Simulation summary

At the DFT-r2SCAN level, Sb in dilute solid solution in 211 MAX phase AlCZr₂ shows a solution enthalpy ΔH_sol of Sb at the solid solubility limit of -0.40 eV and a ΔV per Sb atom of 0.8 Å³. According to DFT-r2SCAN, hexagonal PZr(101̄0) (P6₃/mmc) has an adsorption energy of intact NH₃ (r²SCAN) of -1.15 eV. According to r2SCAN+rVV10, Bi₄Sc₅Se (I4/mmm) has a shear modulus G of 40 GPa and a Young's modulus (Y) of 100 GPa. At the DFT-r2SCAN level, the (001) surface of BaCa2Si3O9 (P-1) shows a γ_surf of 0.42 J m-2. At the r2SCAN+D4 level, AgF₁₂Ta₂ (P1̄) (remark: the magnetic order is undecided) shows a maximum local magnetic moment of 0.62 μB, a saturation magnetisation μ_0M_s of 0.05 T and an energy of the lowest non-ferromagnetic order relative to the ferromagnetic state of 0.0 meV per magnetic atom. At the DFT-r2SCAN level, BMgRu (Pnma) shows an average volume per atom of 12.0 Å³ per atom. According to DFT-r2SCAN, BaO₈P₂Th (C2/c) has a shear modulus G of 26 GPa and a Young's modulus (Y) of 69 GPa. According to DFT-r2SCAN, AlB₃₂Y₈ (Imm2) (spin polarization neglected) has an average volume per atom of 10.3 Å³ per atom.